crystal & symmetry & functional & result \\
\hline
CaPtSbO6 & P-31c & DFT (r2SCAN) & per-atom electron population of the occupied O(2p) states 5.0; barycentre of the filled part of the O 2p band referenced to the Fermi energy -3.04 eV \\
TaMo3Ga2C2 & P3m1 & DFT (r2SCAN) & per-atom electron population of the occupied Ga(4p) states 2.1; barycentre of the filled part of the Ga 4p band referenced to the Fermi energy -3.64 eV; per-atom electron population of the occupied C(2p) states 3.1; barycentre of the filled part of the C 2p band referenced to the Fermi energy -5.73 eV \\
CsV2AsO8 & P-3 & DFT (r2SCAN) & per-atom electron population of the occupied Cs(5p) states 6.0; VBM-referenced center of mass of the occupied Cs 5p partial DOS -5.29 eV; per-atom electron population of the occupied V(3d) states 2.9; VBM-referenced center of mass of the occupied V 3d partial DOS -2.86 eV; per-atom electron population of the occupied As(4s) states 0.6; VBM-referenced center of mass of the occupied As 4s partial DOS -9.20 eV \\
rhombohedral Sc$_{2}$Ni$_{3}$Rh & #166 & DFT (r2SCAN) & per-atom electron population of the occupied Sc(3d) states 1.9; barycentre of the filled part of the Sc 3d band referenced to the Fermi energy -2.35 eV; per-atom electron population of the occupied Ni(3d) states 8.8; barycentre of the filled part of the Ni 3d band referenced to the Fermi energy -1.98 eV; per-atom electron population of the occupied Rh(4d) states 8.4; barycentre of the filled part of the Rh 4d band referenced to the Fermi energy -3.00 eV \\